{"formula": "interstitial N in the Rh(111) subsurface", "case": "1.8 N atoms/nm², most stable site up to 2.15 Å deep", "xc": "r2SCAN+rVV10 on rescaled rev-vdW-DF2 geometries", "remark": "the same calculation in rev-vdW-DF2 missed its lab check on pure metals; the slab may have a lower magnetic state", "formation energy of absorbed N from gas-phase NH3 with 3/2 H2(g) as by-product (negative means exothermic) [eV]": 1.79, "energy with respect to surface-adsorbed N [eV]": 1.38}
{"formula": "Si(001)-(2×1)-H surface with the in-plane lattice strained +3.0% from its unstrained value", "case": "reaction H* + H* → H2(g) (recombinative desorption) with one atom from each of two neighbouring top atoms that aren't dimerised (SiH-H and SiH-H), 2.51 nm² cell", "xc": "r2SCAN+rVV10", "zero-point energy correction to the activation energy [eV]": -0.16, "zero-point energy correction to the reaction energy to the separated products [eV]": -0.14}
{"formula": "antipolar orthorhombic (Pbca) Hf0.5Zr0.5O2 with Fe on 6.25% of the cation sites and compensating vacancies on 1.56% of the O sites", "case": "stress-free, one quasi-random Hf15Zr15Fe2O63 cell", "xc": "r2SCAN+rVV10", "average Bader charge per Fe atom [e]": 1.86, "average Bader charge per Hf atom [e]": 2.72, "average Bader charge per Zr atom [e]": 2.69, "average Bader charge per O atom [e]": -1.35}
{"formula": "gaseous GaCl(NMe2)⁺", "case": "cation of: chloro(dimethylamido)gallium", "xc": "ωB97M-V//ωB97X-D3(BJ)", "ground-state 2S + 1 value": 1}
{"formula": "clean Ru(0001)", "case": "MoCl5 adsorbed on a full inhibitor layer of acetylacetone (enol) (bound by Hacac → C5H7O2* + ½ H2; 2.5 per nm²), less one molecule per cell,, 1.57 nm² cell", "xc": "transition-state theory on optB88-vdW//r2SCAN+rVV10", "remark": "not checked against measurements; with estimated vibrations", "Arrhenius desorption activation energy of the intact molecule at 400 °C [eV]": 2.67, "log10 of the molecular desorption rate constant in s⁻¹ at 250 °C": -7.1, "log10 of the molecular desorption rate constant in s⁻¹ at 400 °C": -1.4, "log10 of the molecular desorption rate constant in s⁻¹ at 550 °C": 2.3}
{"formula": "MoOBr adsorbed on Mo(321)", "xc": "RPBE//rev-vdW-DF2", "remark": "the same calculation in rev-vdW-DF2 missed its lab check; some starts fell apart, so it may be short-lived", "surface binding energy of the adsorbate, Eb (negative if bound) [eV]": -5.55, "ΔE_form (ref. Mo(s), HBr(g), H2O(g), H2(g)) [eV]": -2.88}
{"formula": "Pca2₁ HfO2 with 12.5% Ti on the cation sites", "case": "(111) film at 0% biaxial strain, one quasi-random Hf28Ti4O64 cell", "xc": "r2SCAN+rVV10", "ECN(Ti)": 6.1, "average bond distance of Ti to its bonded neighbors [Å]": 2.021, "ECN(Hf)": 6.8, "average bond distance of Hf to its bonded neighbors [Å]": 2.126, "ECN(O)": 3.4, "average bond distance of O to its bonded neighbors [Å]": 2.109}
{"formula": "a-InGaZnO (In:Ga:Zn = 4:2:3)", "case": "Ga atom (bonded to 4 O; 3.29 Å from the defect) at an O vacancy holding one H (charge -1; as H on metal; the missing O was bonded to 2 In and 2 Ga; nearest metals In at 1.5 Å, Zn at 1.7 Å, In at 2.3 Å, Ga at 2.8 Å and Ga at 3.7 Å)", "xc": "r²SCAN", "remark": "not checked against measurements; a learned potential made the glass; metals trap two of the electrons, and in HSE06 such forms are almost never as stable as charge +1; without the cell's charged background, about 0.2 eV higher per unit of positive charge; with the core hole its sign may differ", "Ga 1s XPS binding energy shift (initial-state approximation) referenced to the mean of all Ga sites in the defect-free film [eV]": -0.27, "initial-state chemical shift of the Ga 1s XPS binding energy from the same atom's defect-free value [eV]": -0.06}